crystal	functional	remark	result
amorphous Zr41Si28Hf23Ta8 oxide	DFT-r2SCAN	a learned potential made the glass	static dielectric constant 13.4
amorphous Ti₀.₇₈Zr₀.₂₂O₂	r²SCAN+rVV10	a learned potential made the glass	density 4.304 g/cm³; Young's modulus 127 GPa; mean coordination of the cations 5.92; mean bond length 1.992 Å; formation energy -3.38 eV/atom
amorphous Zn58Ga24Mg18 oxide	r²SCAN+rVV10	a learned potential made the glass	density 5.016 g/cm³; Young's modulus 98.0 GPa; mean coordination of the cations 4.28; mean bond length 1.963 Å; formation energy -1.89 eV/atom
amorphous Al₀.₈₂Hf₀.₁₈O₁.₅₉	r²SCAN+rVV10	a learned potential made the glass	density 4.641 g/cm³; Young's modulus 166 GPa; mean coordination of the cations 4.96; mean bond length 1.882 Å; formation energy -3.33 eV/atom
amorphous As₀.₃₂Te₀.₁Se₀.₅₈	r²SCAN+rVV10	a learned potential made the glass	density 4.596 g/cm³; Young's modulus 16.7 GPa; mean coordination 2.35; mean bond length 2.462 Å; formation energy -0.00857 eV/atom
amorphous AlBaOxNy (Al:Ba = 89:11, O:N = 57:43)	DFT-r2SCAN	a learned potential made the glass	static dielectric constant 10.2
amorphous Ge18As16Sb5Te61	r²SCAN with HSE06's shift	a learned potential made the glass; this method failed a lab check: Tauc gap, between like materials	calculated Tauc gap 0.621 eV
amorphous Zn33Ge30In29Hf8 oxide	r²SCAN with HSE06's shift	a learned potential made the glass	refractive index at 633 nm 1.957
amorphous B-Si-H (30 at.% Si and 27 at.% H, balance B, mass density 2.060 g cm⁻³)	r²SCAN with HSE06's shift	a learned potential made the glass; this method failed a lab check: refractive index	refractive index at 633 nm 3.237
amorphous Hf₀.₇Al₀.₃O₁.₈₅	r²SCAN+rVV10	a learned potential made the glass	density 8.041 g/cm³; Young's modulus 161 GPa; mean coordination of the cations 5.87; mean bond length 2.035 Å; formation energy -3.59 eV/atom
amorphous Al₀.₅₃Si₀.₄La₀.₀₇O₁.₇	DFT-r2SCAN	a learned potential made the glass	formation energy -3.07 eV/atom
amorphous SiAlYOxNy (Si:Al:Y = 61:33:6, O:N = 72:28)	DFT-r2SCAN	a learned potential made the glass	static dielectric constant 7.19
amorphous Ta₀.₅Lu₀.₃₃Hf₀.₁₇O₂.₀₈₅	DFT-r2SCAN	a learned potential made the glass	static dielectric constant 18.1
amorphous Si79Zr21 oxide	r²SCAN+rVV10	a learned potential made the glass	density 2.739 g/cm³; Young's modulus 69.1 GPa; mean coordination of the cations 4.29; mean bond length 1.730 Å; formation energy -3.09 eV/atom
amorphous Zr58La42 oxynitride with 42% N	r²SCAN+rVV10	a learned potential made the glass	density 5.865 g/cm³; Young's modulus 99.5 GPa; mean coordination of the cations 5.91; mean bond length 2.310 Å; formation energy -2.79 eV/atom
amorphous Ti73Ta27 oxide	DFT-r2SCAN	a learned potential made the glass	static dielectric constant 25.5